Formula & Symmetry & Case & Functional & n$_{BSE}$(589 nm) & lab value \\
\hline
TeO3 & R-3c & +1.6% uniaxial strain along [0001] & G0W0+BSE & 2.098 & - \\
trigonal La$_{4}$Sc$_{2}$O$_{9}$ & P$\bar{3}$m1, no. 164 & - & HSE06+BSE & 2.213 & - \\
Rb4ClBr3 & Pm-3m & -2.4% uniaxial strain along [110] & HSE06+BSE & 1.762 & - \\
Mg2CdO3 & P-3m1 & - & HSE06+BSE & 2.043 & - \\
AlGaSb2O8 & P2 & - & HSE06+BSE & 2.034 & - \\
trigonal NaLiMgS$_{2}$ & P3m1, no. 156 & - & HSE06+BSE & 2.229 & - \\
orthorhombic Be$_{2}$ZnSSe$_{2}$ & Cmc2$_{1}$, no. 36 & - & G0W0+BSE & 2.505 & - \\
rocksalt MgSe & - & +1.2% uniaxial strain along [001] & HSE06+BSE & 2.794 & unstrained MgSe (rock salt, Fm-3m): refractive index = 2.44 (at 589 nm) \\
tetragonal SrAl$_{2}$S$_{4}$ & I422, no. 97 & on the lattice of BaAl2S4 & HSE06+BSE & 2.280 & - \\
monoclinic HfO2 & P21/c & +1% uniaxial strain along [001] & G0W0+BSE & 2.170 & HfO2 (monoclinic, P21/c): refractive index = 1.88 (film, at 630 nm, sputtered 120 min, 410 nm thick, spectrophotometry) \\
rhombohedral MgGeO$_{3}$ & R32, no. 155 & - & G0W0+BSE & 1.841 & MgGeO3 (phase not stated): refractive index = 1.759 (at 589 nm, greatest principal value) \\
tetragonal ZrO$_{2}$ & P4$_{2}$/nmc, no. 137 & +3% shear strain between [100] and [001] & HSE06+BSE & 2.338 & ZrO2 (tetragonal, P42/nmc): refractive index = 2.05 (film, visible region, approximate) \\
tetragonal AlN & P4$_{2}$/mnm, no. 136 & +3% uniaxial strain along [110], other dimensions held & HSE06+BSE & 2.193 & unstrained AlN (P63mc): refractive index = 2.15 (at 413.3 nm) \\
monoclinic SrAl$_{4}$O$_{7}$ & C2/c, no. 15 & +2% biaxial strain in the (001) plane, other dimensions held & HSE06+BSE & 1.716 & unstrained SrAl4O7 (C2/c): refractive index = 1.614 (at 589 nm, least principal value) \\
trigonal BeZnTe$_{2}$ & P3m1, no. 156 & -1.5% biaxial strain in the (0001) plane & HSE06+BSE & 3.115 & - \\
tetragonal SnGeO$_{4}$ & I$\bar{4}$m2, no. 119 & - & G0W0+BSE & 1.938 & - \\
wurtzite MgTe & - & - & HSE06+BSE & 2.741 & - \\
tetragonal AlB$_{3}$N$_{4}$ & P$\bar{4}$m2, no. 115 & at 3 GPa & HSE06+BSE & 2.156 & - \\
orthorhombic Rb$_{3}$ClBr$_{2}$ & Immm, no. 71 & - & HSE06+BSE & 1.746 & - \\
tetragonal RbNaLi$_{2}$S$_{2}$ & P4mm, no. 99 & - & HSE06+BSE & 2.235 & - \\
rhombohedral BaSrBiAsO$_{6}$ & R3, no. 146 & - & HSE06+BSE & 2.417 & - \\
orthorhombic BeSiN$_{2}$ & Pna2$_{1}$, no. 33 & +1.6% biaxial strain in the (001) plane & G0W0+BSE & 2.120 & - \\
MgZnSSe & P-4m2 & +3% biaxial strain in the (001) plane, other dimensions held & HSE06+BSE & 2.548 & - \\